DFT results

Ni5Co2Fe (No. 65) / DFT-r2SCAN / bulk modulus: 212 GPa
Pt2Nb (No. 139) / MACE-MPA-0 (machine-learned potential) / bulk modulus: 244 GPa
Al2Ni3Co3Nb4 (No. 6) / DFT-r2SCAN / bulk modulus: 213 GPa
MgAlSbTe (Cm) / DFT-PBEsol / bulk modulus: 44 GPa
Y6P2Sb3As (No. 8) / PET-OMAD-S (machine-learned potential) / bulk modulus: 73 GPa
Al8Cu3Ag2 (No. 65) / MACE-MPA-0 (machine-learned potential) / bulk modulus: 87 GPa
AlGa4InAs3N3 (No. 1) / PET-MAD-S 1.6 (machine-learned potential) / bulk modulus: 105 GPa
Al12AuPtSr2 (No. 139) / DFT-HSE06 / bulk modulus: 78 GPa
In3Ca4 (No. 148) / DFT-PBEsol / bulk modulus: 35 GPa
AuSr2P (No. 160) / DFT-PBEsol (remark: doubtful: it relaxed to a cell whose proportions differ from the given one's by over 8%) / bulk modulus: 34 GPa
YSi (No. 63) / DFT-HSE06 / bulk modulus: 91 GPa
Cu4AuY5 (No. 123) / MACE-MPA-0 (machine-learned potential) / bulk modulus: 72 GPa
Rh4LaGe2 (No. 136) / DFT-PBEsol / bulk modulus: 182 GPa
MgAl3Sc2Cd2 (Immm) / PET-OMAD-S (machine-learned potential) / bulk modulus: 69 GPa
Nb8Ta (No. 139) / DFT-PBEsol / bulk modulus: 185 GPa
Zn4AuPd3Sr4 (No. 6) / DFT-PBEsol / bulk modulus: 61 GPa